Simulation summary

According to revPBE0, germanium replacing oxygen in α-quartz SiO2 (1 out of 18) has a calculated energy separation between the highest filled and lowest empty states of 2.905 eV. According to HSE, bismuth replacing zirconium in O1 Zr3 [R-3c] (1 out of 24) (remark: doubtful: it includes the strain energy of another functional's geometry) has a substitution energy of 1.4 eV. At the r²SCAN level, the (100) surface of Ti3Ru [Immm] (9.2 Å film) shows a calculated band-gap energy of 0.0 eV. According to GGA-PBEsol, a (001)-oriented surface of Ir1 Sn1 Y1 [Pnma] (15.9 Å thick film) has a surface energy of 1.5 J m-2. According to rev-vdW-DF2, a (010)-oriented surface of Bi2 Rh2 Sr1 [P2_1/m] (9.5 Å thick film) (remark: doubtful: it includes the strain energy of another functional's geometry) has a surface energy of 0.8 J m-2. According to DFT-LDA, chlorine replacing sulfur (site 2 of 3) in ordered PbS0.875Se0.125 [Cmmm] (1 out of 14) (remark: doubtful) has a substitution energy of -0.3 eV. According to HSE, gallium replacing silicon in Ni2 Si2 Zr1 [I4/mmm] (25% Ga doping) has an average DOS within approximately ±0.4 eV of the Fermi level of 0.442 states/eV per atom. According to r²SCAN+rVV10, a (10-10)-oriented surface of Co3 Ni3 W2 [R32] (5.8 Å thick film) has an average DOS within approximately ±0.2 eV of the Fermi level of 0.783 states/eV per atom, a spin polarization ratio near the Fermi energy of -21.66 % and a maximum atom-resolved spin moment of 1.991 μB. At the r²SCAN level, a (110)-oriented surface of S3 Se1 Sn1 Ti1 [Imm2] (10.1 Å thick film) shows a conduction band minimum below the vacuum level of 5.1 eV. At the HSE level, Al1 Cu1 Hg2 Se4 [I-4] shows a ΔEf of -0.6 eV per atom. At the r²SCAN level, a neutral oxygen-site vacancy (site 2 of 3) in Ba1 Ca1 Hf2 O6 [Imm2] (pure-element reservoirs, 30-atom supercell) shows a formation enthalpy of 7.0 eV. According to r²SCAN, copper replacing silver (5-fold site) in Ag3 Ba1 Sn1 [I4mm] (1 out of 15) has a substitution energy of 0.3 eV. At the MACE-MPA-0 (machine-learned potential) level, In1 Ni6 V1 [P4/mmm] shows a cell volume per atom of 12 Å³/atom. According to SevenNet-0 (machine-learned potential), the (100) surface of U2Pt2In [P42/mnm] (3.7 Å film) has a surface energy of 1.3 J m-2. At the PET-MAD-S 1.6 (machine-learned potential) level, Sc6 Sn1 Zn5 [Cmmm] shows a lowest ω_opt(Γ) (< 0 if imaginary) of 53.31 1/cm. According to GGA-PBEsol, the (110) surface of CsRb4Br5 [I4/mmm] (13.9 Å film) has a conduction band minimum below the vacuum level of 1.6 eV.